Calculations on tetragonal BKO6Si2 in I41/a with r²SCAN+rVV10 (remark: without LO-TO splitting) yield a top optical phonon of 1220 cm-1.

Calculations on orthorhombic CaInPd in Pnma with r²SCAN yield a density of 6.39 g/cm³, an energy above competing phases of -26 meV/atom, a cohesive energy of 3.63 eV/atom and a states at Fermi level of 0.44 per eV per atom.

Calculations on orthorhombic Ga3Ge4P3 in Imm2 with r²SCAN yield a mean electron mass of 0.21 m_e.

With r²SCAN, we obtain for monoclinic Bi2ClGaSe4 in C2/m a net moment of 0.00 μB/atom.

With HSE, we obtain for monoclinic sodium azide in C2/m a calculated band gap of 5.38 eV.

With r²SCAN, we obtain for NaBaBN2 in P4/nmm a density of 3.77 g/cm³, an energy above competing phases of 10 meV/atom and a cohesive energy of 4.79 eV/atom.

With r²SCAN, we obtain for monoclinic Nb3O10Pb2Tl in C2/m a hole mass in the heaviest direction of 8.99 mₑ, a holes' distance to the next band at their edge of 0.08 eV, an electrons' least distance to the next band, among the states near their edge of 0.00 eV, a holes' least distance to the next band, among the states near their edge of 0.00 eV, a distance from the electrons' edge to the other spin's of 0.00 eV and a distance from the holes' edge to the other spin's of 0.00 eV.

With r²SCAN+rVV10, we obtain for tetragonal As2Co2K in I4/mmm a density of 5.44 g/cm³, an energy above competing phases of -41 meV/atom, a cohesive energy of 3.77 eV/atom and a states at Fermi level of 0.35 per eV per atom.

With DD-r²SCANH with spin-orbit coupling, we obtain for tetragonal GeHg2Se4 in I-4 an excess of the least direct gap over the band gap by DD-r2SCANH of 0.00 eV.

With r²SCAN, we obtain for tetragonal Al2PdRh in P4/mmm a volume of 13.7 Å³/atom.

Calculations on orthorhombic GeLiY in Pnma with r²SCAN yield a density of 4.62 g/cm³, a cohesive energy of 3.83 eV/atom and a states at Fermi level of 0.112 per eV per atom.

With PBEsol, for one domain at 0 K, we obtain for orthorhombic calcium metatantalate in Pmc21 a size of the longitudinal piezoelectric coefficient d along c of 9.7 pC/N.

With GGA-PBEsol, we obtain for hexagonal CsSn5 in P6/mmm a volume of 32.4 Å³/atom.

With r²SCAN, we obtain for orthorhombic Ba2N2PdRh in Pmmm a resistivity at 300 K of a square wire 8 nm wide in r2SCAN of 6.1 μΩ cm.

Calculations on Pt2Ga3 in P-3m1 with r²SCAN yield an energy of formation of -0.64 eV/atom.

Calculations on tetragonal AuBr3Cs perovskite in I4/mmm with r²SCAN+rVV10 with independent particles and HSE06's gap yield an electronic permittivity by independent particles of 11.11 and a spread of the onset of absorption between polarisations of 0.81 eV.

With an independent-particle absorption spectrum (r²SCAN+rVV10, shifted to HSE06's gap), we obtain for monoclinic Br5ClCs2 in P21/m a birefringence at 589 nm of 0.796, a refractive index at 589 nm of 2.13 and a calculated height of the onset of absorption above the band gap of 0.08 eV.

Calculations on tetragonal Br4Li2Mg in I-42m with evGW0 yield a calculated band gap of 7.87 eV.

With phonons alone in PBEsol, at 300 K, we obtain for Heusler AlCu2Zr in Fm-3m a mean free path of electrons at 300 K of 7.1 nm.

Calculations on cubic C3PTh4 in Pm-3m with GGA-PBEsol yield a net moment of 0.00 μB/atom.

Calculations on hexagonal BeTe2Ti6 in P-62m with r²SCAN yield a phonon-limited resistivity at 300 K along the best direction in r2SCAN of 97.37 μΩ cm.

With PBEsol, at 300 K with vibrations, we obtain for orthorhombic P2Sc3 in Pnma a volume at 300 K with vibrations by PBEsol of 18.45 Å³ per atom.

Calculations on orthorhombic F5Li2OV in Imm2 with HSE yield a calculated band gap of 5.12 eV.

With AMSET without the carriers' screening of phonons (r²SCAN's bands fitted to HSE06's, with spin-orbit coupling), we obtain for orthorhombic germanium diphosphide in Pmc21 (temperature: 300, bands: hse06, carriers: holes, doping: 19) a rate at which polar phonons scatter holes in the pure crystal at 300 K of 9.6 per ps and a Seebeck coefficient with 10¹⁹ holes per cm³ at 300 K by AMSET of 412 μV/K.

With GGA-PBEsol, we obtain for rhombohedral CoSi4V3 in R3 a volume of 12.4 Å³/atom.

Calculations on trigonal ClNS2Zr2 in P-3m1 with r²SCAN+rVV10 yield a density of 4.06 g/cm³, an energy above competing phases of 5 meV/atom and a cohesive energy of 6.02 eV/atom.

With LDA, we obtain for hexagonal Ag5Y3 in P-62m a volume of 21.2 Å³/atom.

With r²SCAN+rVV10, we obtain for tetragonal lead bromochloride in P4/nmm (remark: without LO-TO splitting) a top optical phonon of 178 cm-1.

Calculations on tetragonal Be2Pd3 in I4/mmm with phonons alone in PBEsol, at 300 K yield a mean free path of electrons at 300 K of 24.1 nm.

Calculations on trigonal BiCaO6Sb in P312 with r²SCAN yield a volume of 14.1 Å³/atom.

Calculations on cubic Ca3HIn in Pm-3m with r²SCAN yield an energy of formation of -0.44 eV/atom.

With GGA-PBEsol, we obtain for hexagonal Ag5Yb in P63mc a mean linear thermal expansion at 300 K in the full quasi-harmonic approximation by PBEsol of 22.0 10⁻⁶/K, a share of the other modes' expansion at 300 K that stiffening modes cancel, by PBEsol of 1 % and a product of the bulk modulus at 0 K and the squared mean linear expansion at 300 K by PBEsol of 31.3 J/(m³ K²).